| formula | case | functional | remark | result |
|---|---|---|---|---|
| silicon adatom on a (112)-oriented, Si-terminated surface of ThSi<sub>2</sub>-structure LaSi<sub>2</sub> | ideal cut, lowest-energy termination | r²SCAN | this method missed its lab check on pure metals' adatoms; a lower path may exist; this ideal face wouldn't be stable in equilibrium | E<sub>m∥</sub>, migration barrier in the [-110] direction 1.44 eV |
| InP | Ru interstitial migration, path: the lowest for long-range travel, charge 0 | HSE06 | - | E<sub>m</sub> 0.49 eV |